Computed values

Fe2HfGe in Fm-3m, no. 225, V_Ge^0 center, 32-atom cell by DFT (PBEsol) (remark: doubtful: the moment doesn't fit the electron count, so bands are partly filled on this k-mesh) => net spin moment of the cell 3.553 μB, largest spin moment on one atom 0.276 μB
InAsS3, Ti_As center in a sheet, 1 in 4 by r2SCAN meta-GGA => net spin moment of the cell 1 μB, largest spin moment on one atom 0.766 μB
PdRb2O2 in Cmc21, no. 36, Ba_Rb center (4-fold site), 1 in 12 by SCAN => net spin moment of the cell 1 μB, largest spin moment on one atom 0.350 μB
BiMgO3 in R3, no. 146, Na_Mg center (site 2 of 2), 1 in 8 by DFT-LDA => net spin moment of the cell 0.977 μB, largest spin moment on one atom 0.139 μB
Cu2PtC6N8H6 in P-3m1, no. 164, V_H^0 center, 69-atom cell by PBEsol+SOC => net spin moment of the cell 0.999 μB, largest spin moment on one atom 0.395 μB, largest orbital moment on one atom, in size 0.027 μB
Mg4KSb3 in P4/mmm, no. 123, V_Sb^0 center (8-fold site), 32-atom cell by DFT (PBEsol) (remark: doubtful: the moment doesn't fit the electron count, so bands are partly filled on this k-mesh) => net spin moment of the cell 0.500 μB, largest spin moment on one atom 0.018 μB
VZr4Hf3N8 in R-3m, no. 166, Vac_Zr^0 center (site 2 of 2), 32-atom cell by HSE12 => net spin moment of the cell 5.388 μB, largest spin moment on one atom 2.135 μB
2H-SiC in P63mc, Au substituting for Si, 1 in 36 by DFT (PBEsol) (remark: doubtful: the moment doesn't fit the electron count, so bands are partly filled on this k-mesh) => net spin moment of the cell 1.222 μB, largest spin moment on one atom 0.197 μB